1. GaAl5PAs5 (Cm): LDA (remark: doubtful) electron effective mass 0.32 m_e
2. B2NP (P-6m2), at 1 GPa: GFN1-xTB (tight binding) electron effective mass 1.04 m_e
3. BaPbSn2O6 (P4/mmm), +1% strain applied along the [001] axis: r²SCAN electron effective mass 0.25 m_e
4. ScGaAl2N4 (Pm): PBEsol electron effective mass 0.31 m_e
5. Ag2BiGaO4 (P-3m1): mBJ electron effective mass 0.45 m_e
6. YInAlN3 (P21): mBJ electron effective mass 0.47 m_e
7. ordered InSe0.5S0.5, two-dimensional structure: PBE electron effective mass 0.21 m_e
8. CuAlW2O8 (P2): PBEsol (remark: doubtful) electron effective mass 2.20 m_e
9. W2MoO9 (Cmmm), +2.25% shear strain between [001] and [100]: PBEsol (remark: doubtful: the gap is so narrow that the bands may be inverted) electron effective mass 0.22 m_e
10. ordered AlTe0.25Se0.375S0.375 (Cm), -1.5% (100) biaxial strain: r2SCAN+D3(BJ) electron effective mass 0.49 m_e
11. ordered YSc0.5In0.5N2 (C2/m): PBE electron effective mass 0.38 m_e
12. KScSn2O6 (Amm2), at 10 GPa: PBE electron effective mass 0.25 m_e
13. 15R-silicon carbide (R3m): GFN1-xTB (tight binding) electron effective mass 0.55 m_e [lab value: electron mass = 1 m_e (15R)]
14. ordered In1.5Ga0.5S3 (R3), -3% (0001) biaxial strain: PBEsol+D3(BJ) electron effective mass 0.08 m_e
15. thortveitite-type indium disilicate, +1.2% strain applied along the [100] axis: PBEsol electron effective mass 0.35 m_e
16. ZnTiWO6 (Cm), +1% strain applied along the [100] axis: PBE electron effective mass 1.50 m_e